Within DFT (r2SCAN), the radium strontium phosphide RaSrP₆ [Cm] is found to have a V/N of 24.4 Å3/atom. intermetallic LaNiIrGa₂ [I4̄m2] was studied in DFT (r2SCAN), where its V/N equals 18.2 Å3/atom.